Ar/1H-WSe₂ (one Ar atom, free-standing monolayer, one top-side V_Se); HSE06-D3(BJ) on r2SCAN+rVV10 geometries (remark: r2SCAN+rVV10 missed its lab check on the few such cases measured; bonds of the sheet break open; new bonds form within the sheet; an electronic state is unsure; partly strain, at r2SCAN+rVV10's lattice constant); height of the highest peak of the crossing energy profile above the well within the opening 6.49 eV